Simulation summary

Task: estimate the EAM (force field) result for AuCuAl in Ama2.
Answer: cell volume per atom 15.4 Å³/atom

Task: estimate the mBJ result for monoclinic K2RbSc3Te6 in Cm (remark: doubtful).
Answer: hole effective mass (harmonic mean over directions) 0.425 m0